DFT results

Q: What does PBEsol ΔSCF on r2SCAN+rVV10 geometries give for a C atom (in CH3Cl2Si; bonded to 3 H and Si) of reacted SiMeCl3 (split into CH3Cl2Si (on Al and O) and Cl (on Al)) on Al2O3(0001) (α phase, clean surface) (adsorption density 0.73 nm⁻²) (remark: its lab check passed, but had no case like this; other products may be lower)?
A: The BE(C 1s) relative to E_vac of the surface prior to adsorption (single-line experimental calibration) is 289.08 eV.

Task: estimate the r2SCAN+rVV10 result for the CsCl-type NiAl(110) / one sheet of h-BN / CsCl-type NiAl(110) junction (from the bottom layer upward, supercells of 9:20:9 surface cells, maximum applied strain 1.6%, layer-to-layer rotations of 14° then 14° in the close-packed rows, zigzag rows for the sheet) (remark: the same calculation in r2SCAN missed its lab check; an idealized interface; a lower structure may exist).
Answer: work of adhesion (between the h-BN and the upper NiAl) 0.38 J/m²

Task: estimate the one-shot HSE06 on r2SCAN+rVV10 orbitals and geometries result for a free-standing (112) film of 8 cation layers cut from tetragonal (P42/nmc) ZrO2 (indexed on a 3.6 × 3.6 × 5.2 Å cell, with 3 NH3 taken up on each face per 37 Å² cell) (remark: not checked against measurements; it may have no barrier to the lower form; some molecules are loosely bound and turn easily; sensitive to the arrangement of H; only metastable).
Answer: ΔIP vs. bare film (bulk VBM reference, mean of both surfaces) -0.75 eV

Q: What does DFT (r2SCAN) give for interstitial H next to interstitial O in diamond cubic Si in Fd-3m (charge -1, Cs symmetry, local vibrational mode: the 2nd highest of 5, an asymmetric Si-O-Si stretch)?
A: The fraction of the mode's kinetic energy localized on the defect's O atom is 0.79, the squared amplitude of the normalized mass-weighted eigenvector on a Si atom 1.60 Å from the defect O is 0.18, the squared amplitude of the normalized mass-weighted eigenvector on a Si atom 1.63 Å from the defect H is 0.03 and the vibration angle of the defect's O atom from a ⟨111⟩ direction is 1 degrees.